- α-magnesium sesquicarbide, (001) in-plane biaxial strain of -2%: HSE06 computed bandgap 2.69 eV
- U-Re compound URe<sub>2</sub> (Cmcm, No. 63), (001) in-plane biaxial strain of +1%: HSE12s computed bandgap 0.00 eV
- B5PN2Sb2 (I-4m2): HSE06 computed bandgap 0.92 eV
- Ta<sub>3</sub>NbO<sub>10</sub> (tantalum niobium oxide) (P1, No. 1), -3% axial strain in the [100] direction: mTASK computed bandgap 4.00 eV
- Mn-Fe-Pt-Ni compound MnFe<sub>2</sub>PtNi<sub>2</sub> (P4mm, No. 99), (001) in-plane biaxial strain of +2%: PBEsol+DMFT computed bandgap 0.00 eV
- Zr<sub>2</sub>Sn<sub>2</sub>PtSe<sub>10</sub> (zirconium tin platinum selenide) (P3m1, No. 156): rev-vdW-DF2 computed bandgap 0.00 eV
- Ca<sub>2</sub>HfSe<sub>4</sub> (calcium hafnium selenide) (P2<sub>1</sub>/m, No. 11): HSE06 computed bandgap 2.74 eV
- V4Pd (Fmmm): HSE06 computed bandgap 0.00 eV
- Ag<sub>2</sub>ClI (P3m1, No. 156), +1% axial strain in the [11-20] direction: HSE06 computed bandgap 1.65 eV
- Zn<sub>3</sub>STe<sub>2</sub> (P3m1, No. 156), +1% [1-100] uniaxial strain, lateral dimensions fixed: HSE06 computed bandgap 1.18 eV
- Zn8SeTe7 (R3m): HSE06 computed bandgap 1.71 eV
- PtSSe (R3m, No. 160), R3m ordered phase, 50% dissimilar pairs: HSE06+D3(BJ) computed bandgap 0.84 eV
- LaYTa<sub>2</sub>O<sub>8</sub> (lanthanum yttrium tantalum oxide) (C2, No. 5): HSE06@PBE computed bandgap 5.94 eV
- CeNi2P2 (I4/mmm), -1.6% biaxial strain in the (100) plane: HSE06 computed bandgap 0.00 eV
- Mn-Cu-In compound MnCu<sub>4</sub>In (F-43m, No. 216), up-up-down-down magnetic structure: LDA computed bandgap 0.00 eV
- Co2Pt2NiAl (C2/m), spins parallel: GGA-PBEsol computed bandgap 0.00 eV
- CsCdCoH6 (P312), at 6 GPa: r²SCAN computed bandgap 2.35 eV
- AuAgS4 (P2/c), +3% biaxial strain in the (001) plane, other dimensions held: HSE06 computed bandgap 1.24 eV
- HgSnSeTe (P6<sub>3</sub>mc, No. 186): HLE17 computed bandgap 0.57 eV
- CsAlS2 (R-3m): HSE06 computed bandgap 2.94 eV
- Ta-W-Mo compound Ta<sub>5</sub>WMo<sub>6</sub> (Immm, No. 71): HSEsol computed bandgap 0.00 eV
- MgWN2 (P63/mmc): MN12-SX computed bandgap 1.67 eV
- Sr<sub>2</sub>BiI (strontium bismuth iodide) (R-3m, No. 166): evGW0@PBEsol computed bandgap 1.85 eV
- krypton difluoride (KrF<sub>2</sub>) (Fm-3m, No. 225), under an applied pressure of 4 GPa: HSEsol+SOC (remark: doubtful: a missing or small moment may come from starting with too little spin, or none) computed bandgap 0.00 eV